[r2SCAN+rVV10] Sb3S4Cl [P21]: ρ = 4.30 g cm⁻³, formation energy with respect to competing phases = 9 meV/atom, atomization energy per atom = 3.20 eV atom⁻¹